[DFT (PBEsol)] FePdSb₄ (space group P2₁/c, no. 14), (010) face, 9.5 Å thick film (remark: doubtful: the cells may differ in a second way, such as a distortion that only some of them made, so their differences needn't come from the stated change): surface energy σ = 0.65 J/m^2
[AM05] Sc₃Rh₂Pt (space group P4/mmm, no. 123), (101) face, 9.1 Å thick film: D(E) averaged from about 0.2 eV below to about 0.2 eV above EF = 0.478 states/eV per atom
[BEEF-vdW] FeCo₄Ni₈ (space group C2/m, no. 12), (100) face, 11.7 Å thick film: D(E) averaged from about 0.2 eV below to about 0.2 eV above EF = 1.190 states/eV per atom, spin polarization near the Fermi level = -77.22 %, highest spin moment of any atom = 2.721 μ_B
[DFT (PBEsol)] Si₂CGe (space group Pm, no. 6), point defect Vac_Si× (site 8 of 8), supercell size: 32 atoms, reference: pure elements (remark: doubtful: it relaxed to a cell whose proportions differ from the given one's by over 8%): defect formation energy = 0.44 eV
[SCAN] Ge₂SeTe (space group R3m, no. 160), (11-20) face, 8.2 Å thick film: electron affinity (EA) = 4.14 eV
[DFT (PBEsol)] Rh₅Pt₄ (space group I4/mmm, no. 139), (001) face, 3.8 Å thick film: surface energy σ = 2.56 J/m^2
[DFT (PBEsol)] U₂SiGeO₈ (space group C2, no. 5): net spin magnetic moment per cell = 8 μ_B, highest spin moment of any atom = 1.659 μ_B
[r2SCAN meta-GGA] SnTaO₃ (space group C2, no. 5): unit-cell parameter a = 5.320 Å, b = 9.186 Å, lattice constant c = 7.054 Å, ρ_calc = 6.886 g/cc, mean nearest-neighbor separation = 2.033 Å, conventional unit cell angle β = 103.4 degrees
[r2SCAN meta-GGA] Ti₂TaSn (space group P4₂/mmc, no. 131), point defect Ta_Sn×, cell size N_atoms = 32: mean outward relaxation of the nearest neighbours around the defect = -0.073 Å, largest displacement of a host atom = 0.093 Å
[r2SCAN50] Cd₆S₅Se (space group C2, no. 5): calculated largest gap near EF = 4.563 eV, calculated E_gap (HOMO-LUMO) = 4.563 eV
[r2SCAN+SOC] TaIr5 (space group Cmmm) (remark: doubtful: it includes the strain energy of another functional's geometry): ΔEf = -0.45 eV per atom
[r2SCAN meta-GGA] YAgPb₂S₄ (space group P2/m, no. 10): ρ_calc = 6.410 g/cc, mean nearest-neighbor separation = 2.822 Å, unit-cell parameter a = 6.964 Å, b = 4.065 Å, lattice constant c = 7.165 Å, conventional unit cell angle β = 109.2 degrees
[BLYP] Sr3GeO5 (space group I4/mcm), B substituting for Ge, 1 in 4: calculated largest gap near EF = 3.470 eV, calculated E_gap (HOMO-LUMO) = 0.000 eV
[r2SCAN+SOC] Ca₃LaPd₄ (space group P4/mmm, no. 123), point defect Y_Ca (next to 6 Ca and 8 Pd), 1 out of 12: D(E) averaged from about 0.4 eV below to about 0.4 eV above EF = 0.379 states/eV per atom
[PBEsol+DMFT] Ni₂BiSbAsP (space group P2₁, no. 4): max. long-lived d moment (PM state) = 0.037 μ_B, largest unscreened (instantaneous) d-shell local moment = 1.018 μ_B, quasiparticle mass enhancement = 1.101
[SevenNet-0 (machine-learned potential)] NaGaGeO₄ (space group I-4, no. 82), point defect Vac_Ge×, supercell size: 35 atoms, reference: pure elements: defect formation energy = 11.88 eV